DFT results

hafnium platinum selenide HfPtSe₄ in P2/m by PBE+D3(BJ) → frequency of the lowest Γ-point optical mode (negative values denote imaginary frequencies) -83.39 cm⁻¹